Formula  Symmetry  System  Method  Remark  Result  lab value
NaCuC2  P4/mmm  -  r²SCAN+D4  doubtful  orientationally averaged electronic relative permittivity εr,∞ 4.615; mean long-wavelength refractive index 2.148  -
Ca3PbO5  P-43m  -  DFT (LDA)  doubtful  orientationally averaged electronic relative permittivity εr,∞ 7.374; mean long-wavelength refractive index 2.716  -
Al2TeS2  Cc  -  r²SCAN+D3(BJ)  -  orientationally averaged electronic relative permittivity εr,∞ 5.774; mean long-wavelength refractive index 2.403  -
YInGe2O7  C2  -  DFT (r2SCAN)  -  orientationally averaged electronic relative permittivity εr,∞ 3.439; mean long-wavelength refractive index 1.854  -
Ga2Te3  Cm  -  DFT (r2SCAN)  doubtful  orientationally averaged electronic relative permittivity εr,∞ 9.272; mean long-wavelength refractive index 3.045  -
ordered In0.5Al0.25Ga0.25Se  P1  +0.8% biaxial strain parallel to (001)  DFT (r2SCAN)  -  orientationally averaged electronic relative permittivity εr,∞ 8.295; mean long-wavelength refractive index 2.880  -
LiAgS  Pmn21  -  r²SCAN+D3(BJ)  -  orientationally averaged electronic relative permittivity εr,∞ 5.647; mean long-wavelength refractive index 2.376  -
KHIBr  P63mc  -  DFT (LDA)  -  orientationally averaged electronic relative permittivity εr,∞ 2.609; mean long-wavelength refractive index 1.615; ne − no 0.306  -
Ba2Sr2Li3AgAs4  Imm2  -  DFT (r2SCAN)  doubtful  orientationally averaged electronic relative permittivity εr,∞ 8.555; mean long-wavelength refractive index 2.925  -
tetragonal YOF  -  -  r²SCAN+D3(BJ)  -  orientationally averaged electronic relative permittivity εr,∞ 3.213; mean long-wavelength refractive index 1.793; ne − no -0.122  refractive index = 1.682 (tetragonal, at 589 nm, least principal value)
monoclinic BaPbO3  C2/m  on the lattice of SrPbO3  DFT-PBEsol  doubtful  orientationally averaged electronic relative permittivity εr,∞ 5.290; mean long-wavelength refractive index 2.300  -
Sr6ZrO8  Fm-3m  -  SOGGA  -  orientationally averaged electronic relative permittivity εr,∞ 3.715; mean long-wavelength refractive index 1.927; ne − no 0.000  -
SrAcGaO4  I4mm  -  HLE16  -  orientationally averaged electronic relative permittivity εr,∞ 3.811; mean long-wavelength refractive index 1.952; ne − no 0.016  -
YNaSSe  Cmmm  -  r²SCAN+D3(BJ)  -  orientationally averaged electronic relative permittivity εr,∞ 5.615; mean long-wavelength refractive index 2.370  -
Ga2O3  Pbcn  -  r²SCAN+D4  -  orientationally averaged electronic relative permittivity εr,∞ 4.181; mean long-wavelength refractive index 2.045  Ga2O3 (β, C2/m): electronic permittivity = 3.57, refractive index = 1.95 (at 800 nm, approximate, anisotropy very small)
SnHfO3  R-3c  -  DFT (LDA)  -  orientationally averaged electronic relative permittivity εr,∞ 7.266; mean long-wavelength refractive index 2.696; ne − no 0.013  -
NaTlSe2S  Cm  -  DFT (r2SCAN)  doubtful  orientationally averaged electronic relative permittivity εr,∞ 7.441; mean long-wavelength refractive index 2.728  -
MgB2S4  I4/m  -  DFT-PBEsol  -  orientationally averaged electronic relative permittivity εr,∞ 5.734; mean long-wavelength refractive index 2.394; ne − no 0.249  -
Ac4N2O2BrCl  C222  -  r²SCAN+D3(BJ)-ATM  -  orientationally averaged electronic relative permittivity εr,∞ 4.703; mean long-wavelength refractive index 2.169  -
ordered SrZr0.5Ti0.5O3  Pm  -  DFT (r2SCAN)  -  orientationally averaged electronic relative permittivity εr,∞ 3.218; mean long-wavelength refractive index 1.794  -
La3YPd4O10  Pm  -  DFT-PBEsol  -  orientationally averaged electronic relative permittivity εr,∞ 7.496; mean long-wavelength refractive index 2.738  -
InAl2P2As  P3m1  -  DFT-PBEsol  doubtful  orientationally averaged electronic relative permittivity εr,∞ 9.834; κl,avg (300 K) 20.48 W m⁻¹ K⁻¹; phonon thermal conductivity perpendicular to the c-axis at 300 K 24.03 W m⁻¹ K⁻¹; lattice thermal conductivity in the c direction at 300 K 13.38 W m⁻¹ K⁻¹; direction-averaged lattice contribution to the thermal conductivity at 300 K with every element isotopically pure 20.50 W m⁻¹ K⁻¹; mean long-wavelength refractive index 3.136  -
ordered Cd0.5Mg0.5S0.75Se0.25  Pmm2  pressure: 3 GPa  DFT (LDA)  -  orientationally averaged electronic relative permittivity εr,∞ 5.361; mean long-wavelength refractive index 2.315  -
Sr6As3P  Cm  -  DFT-PBEsol  doubtful  orientationally averaged electronic relative permittivity εr,∞ 8.669; mean long-wavelength refractive index 2.944  -